Simulation summary

- a-Fe–Zr (87 at.% Fe and 13 at.% Zr): r2SCAN (remark: a learned potential made the glass) density 7.503 g/cm³, mean coordination 12.585, mean bond length 2.669 Å, formation energy 0.078 eV/atom
- melt-quenched amorphous Ti₀.₆Ta₀.₄Ox: r2SCAN+rVV10 (remark: a learned potential made the glass) electronic dielectric constant 4.92, static dielectric constant 25.6
- melt-quenched amorphous hafnium-oxygen (33.3 at.% Hf and 66.7 at.% O), yttrium dopant on a hafnium site (Y(Hf)), mean of the individual site values: HSE06 (remark: this method failed its lab check; a learned potential made the glass) transition level above valence band (0/-1) 0.92 eV, transition level below conduction band (0/-1) 4.70 eV
- melt-quenched amorphous Ge–Te (23 at.% Ge and 77 at.% Te): r2SCAN+rVV10 (remark: a learned potential made the glass) static dielectric constant 27.7
- melt-quenched amorphous Al₀.₆₇Si₀.₃₃Ox: a learned potential density 2.640 g/cm³, number density 78.494 atoms/nm³, mean coordination of the cations 4.272
- a-W–Si (67 at.% W and 33 at.% Si): r2SCAN (remark: a learned potential made the glass) harmonic heat capacity (100 K) 0.107 J/(g K), harmonic heat capacity (150 K) 0.136 J/(g K), harmonic heat capacity (200 K) 0.153 J/(g K), harmonic heat capacity (250 K) 0.164 J/(g K), harmonic heat capacity (300 K) 0.170 J/(g K), harmonic heat capacity (400 K) 0.178 J/(g K)
- melt-quenched amorphous Si-Ca-O-N (cation ratio Si:Ca = 92:8, N/(N+O) = 0.28): r2SCAN+rVV10 (remark: a learned potential made the glass) harmonic heat capacity (500 K) 0.953 J/(g K), harmonic heat capacity (600 K) 1.02 J/(g K)
- melt-quenched amorphous HfTaAlOx (Hf:Ta:Al = 79:11:10): r2SCAN+rVV10 (remark: a learned potential made the glass) density 8.944 g/cm³, Young's modulus 151.610 GPa, mean coordination of the cations 6.303, mean bond length 2.079 Å, formation energy -3.591 eV/atom